Calculated properties

[LAK on r2SCAN geometries] amorphous Ga-Zn oxide (Ga:Zn = 1:5), O atom (bonded to 4 Zn; 2.97 Å from the defect) at interstitial H (charge -1; as a hydroxyl; nearest metals Zn at 2.4 Å, Ga at 2.4 Å, Zn at 2.5 Å, Zn at 2.7 Å and Zn at 2.7 Å) (remark: such values missed their lab check; a learned potential made the glass; metals trap two of the electrons, and in HSE06 such forms are almost never as stable as charge +1; includes a lasting rearrangement of the glass): oxygen-17 quadrupolar coupling C_Q = 2.98 MHz
[r2SCAN+rVV10] octafluorocyclobutane adsorbed on α-cristobalite SiO2(101) with 4.9 F per nm², non-dissociative adsorption, θ = 0.61 nm⁻² (remark: not checked against measurements): E_slab+ads − E_slab − E_ads,free = -0.41 eV